| crystal | case | method | remark | result |
|---|---|---|---|---|
| CF2CO* → CF2* + CO* on Ir(211) | - | r²SCAN+rVV10//rev-vdW-DF2 | not checked against measurements | ΔE of reaction with adsorbates at infinite separation -1.66 eV |
| amorphous Si3N4 film surface with NH2 and NH site densities of 4.3 and 4.3 nm⁻², respectively | reaction N-H* + MoCl5 → N-MoCl4* + HCl at a full inhibitor layer of 2,2,6,6-tetramethyl-3,5-heptanedione (enol) (bound by Hthd + NH2* → C11H19O2* + NH3; 1.7 per nm²), less one molecule per cell,, 1.16 nm² supercell | HSE06-D3(BJ)//r²SCAN+rVV10 | not checked against measurements; its edge-sharing tetrahedra may be unusually reactive; one patch of a glass that a learned potential made; the reference layer relaxed to a lower form; the slab has a lower form | reaction energy from the separated reactants to the adsorbed products -1.67 eV; overall reaction energy, separated reactants to separated products -0.58 eV |